tetragonal SrNiAlGe2 (space group I4mm) / DFT-PBEsol / bulk modulus: 80 GPa
trigonal BaCaZn2Si2 (space group P-3m1) / HSEsol / bulk modulus: 54 GPa